r2SCAN+rVV10 with HSE06 band edges predicts that the silver vacancy (V_Ag) in orthorhombic CsAgCl₂ (at the defect's most favorable μ limit) (remark: further charges may be stable) has a formation energy (charge 0, Fermi level at VBM) of 0.64 eV and a formation energy (charge -1, Fermi level at VBM) of 1.73 eV.
r2SCAN with HSE06 band edges gives silicon replacing oxygen (Si_O) in polar orthorhombic zirconium dioxide (lattice site 4a (0.13 0.43 0.36), growth environment most favourable for its incorporation) (remark: further charges may be stable) a formation energy (charge -2, Fermi level at VBM) of 14.46 eV.
r2SCAN+rVV10 with HSE06 band edges predicts that Sr vacancy in SrMg2As2 (space group P-3m1) (in the growth that favours it most) has a formation energy (charge +2, Fermi level at VBM) of 3.27 eV, a formation energy (charge 0, Fermi level at VBM) of 2.94 eV, a formation energy (charge -1, Fermi level at VBM) of 2.99 eV and a formation energy (charge -2, Fermi level at VBM) of 3.19 eV.
r2SCAN with HSE06 band edges predicts that iron replacing strontium (Fe_Sr) in β-strontium orthosilicate (site 4e, (x, y, z) = (0.31, 0.16, 0.08), μ limit with the lowest defect E_form) has a formation energy (charge -4, Fermi level at VBM) of 25.10 eV.